| Crystal | Case | Theory | Remark | Final-state energy E_FS measured from the neutral passivated site and gas-phase NH3 at infinite separation [eV] |
|---|---|---|---|---|
| Si(001)/SiO2 interface, model 2 | Si dangling bond (backed by three Si, a centre of the Pb family) near the interface, 1.2 Å into the Si from interface 2, total charge 0, reaction: Si-H + NH3 → Si-NH2 + H2 | HSE | one path at one site in one model; the bonds that change differ from those named; the products have a lower arrangement; not checked against measurements | 1.57 |